Compound; Symmetry; Functional; Mean interband ε2 from 800 to 2500 nm
Au2AgAl; Imm2; r²SCAN; 47
Co2IrGa3; P4/mmm; r²SCAN; 23